Computed values

the Bethe-Salpeter equation (on r2SCAN's bands) run on BaPb2Cl6 (P31m) finished: lowest singlet exciton binding energy from the Bethe–Salpeter equation = 0.423 eV, energy of the first bright exciton relative to the lowest singlet exciton = 338 meV, exciton singlet–triplet splitting = 228.4 meV
r2SCAN+rVV10 run on rhombohedral InScS3 (R-3, No. 148) finished: net magnetic moment μ = 0.0 μ_B/atom
r2SCAN+rVV10 run on trigonal WB2O6 (P-3, No. 147) finished: total (electronic + ionic) dielectric constant = 12
r2SCAN+D4 run on Y2(CN2)3 (C2/m) finished: enthalpy of formation = -1.0 eV atom⁻¹
HSE06 run on rhombohedral Bi2TeSeS (R3m, No. 160) finished: computed direct gap E_g^dir = 1.13 eV
r2SCAN run on tetragonal Sn4IrSc (I4/mcm, No. 140) finished: spectral bandwidth of optical hyperbolicity = 0.00 eV, C* (CIE L*C*h) = 2, CIELAB lightness = 78, a* value = 1, CIE b* = 1, smallest eigenvalue of the plasma frequency tensor = 3.51 eV
r2SCAN run on monoclinic AuCuCl2 (C2/c, No. 15) finished: electron effective mass for density of states calculations = 0.25 mₑ, lightest principal electron mass = 0.20 mₑ, electron effective mass in the heaviest direction = 0.32 mₑ, CB to CB+1 separation ΔE at the CBM k-point = 0.39 eV, DOS effective mass m_d* for holes = 2.01 mₑ, smallest principal effective mass of holes = 0.45 mₑ
r2SCAN run on rhombohedral CsScC2O6 (R-3m, No. 166) finished: average volume per atom = 15 A^3/atom
PBE run on tetragonal RhCaGeH (P4/nmm, No. 129) finished: average volume per atom = 16 A^3/atom
HSE06 run on Cs2GeF6 (Fm-3m) finished: high-frequency dielectric constant ε_∞ = 1.93, lowest optical phonon frequency ω_opt(Γ) = 55 cm-1, highest zone-centre phonon wavenumber with the longitudinal-optical (LO) correction = 621 cm-1
r2SCAN run on rhombohedral sodium auride (R-3m, No. 166) finished: enthalpy of formation = -0.3 eV atom⁻¹
r2SCAN+rVV10 run on rhombohedral HgK4Cs2S3 (R3m, No. 160) finished: net magnetic moment μ = 0.0 μ_B/atom
r2SCAN with independent particles and HSE06's gap run on hexagonal ZnNa4PBr3 (P6_3/mmc, No. 194), gap: HSE06, wavelength: 589, thickness: 500 finished: spread in the absorption edge across light polarizations = 2.12 eV, optical absorption coefficient α at 589 nm = 0.00 per μm, theoretical maximum solar cell efficiency for a film 500 nm thick = 16.1 %, ε_∞ (IPA) = 4.15
phonons alone in r2SCAN, at 300 K run on hexagonal Cd2Yb (P6/mmm, No. 191) finished: electronic mean free path ℓ at T = 300 K calculated with r²SCAN = 6.6 nm
r2SCAN run on monoclinic CaSrIBr3 (Pc, No. 7) finished: high-frequency dielectric constant ε_∞ = 3.37
r2SCAN+rVV10 run on orthorhombic Na2Te3 (Immm, No. 71) finished: average volume per atom = 30 A^3/atom